According to PET-OMat-S (machine-learned potential), Mg<sub>2</sub>HgO<sub>3</sub> (Cmcm) has a volume of 11.8 Å3/atom.
At the DFT (PBEsol) level, CsKNa2Se2 (P4mm) shows a formation energy of -1.09 eV/atom.
At the PET-OMat-S (machine-learned potential) level, Sc<sub>2</sub>ZrTiAu<sub>8</sub> (I4/mmm) (remark: without LO-TO splitting) shows a highest Γ-point phonon frequency of 232 1/cm.
At the DFT (PBEsol) level, Hf<sub>4</sub>ZnCu (P4/mmm) (remark: without LO-TO splitting) shows a highest Γ-point phonon frequency of 173 1/cm.
At the DFT (PBEsol) level, SrCd (Pm-3m) shows a DOS near E<sub>F</sub> (about ±0.2 eV) of 0.699 states/eV per atom, a mean Fermi speed of 5.680 10⁵ m/s, a Voigt–Reuss–Hill shear modulus of 17.90 GPa, a Hill-averaged Young's modulus of 44.42 GPa, a stiffness matrix element C11 of 44.52 GPa and a stiffness matrix element C12 of 20.65 GPa.
According to AM05, Li<sub>2</sub>MgGeTe<sub>4</sub> (I-4) has a formation energy of -0.57 eV/atom.
According to DFT (LDA), Zr4AuInN2 (P-6m2) has a theoretical bandgap of 0.00 eV.
According to PBEsol+D3(BJ)-ATM, Rb<sub>2</sub>Mg<sub>2</sub>H<sub>4</sub>ClF (I4/mmm) (remark: doubtful: the cell and its end members may not have kept one structure) has an enthalpy of mixing ΔH<sub>mix</sub> from the P4/mmm end members RbMgH<sub>2</sub>F and RbMgH<sub>2</sub>Cl of 19.78 meV atom⁻¹.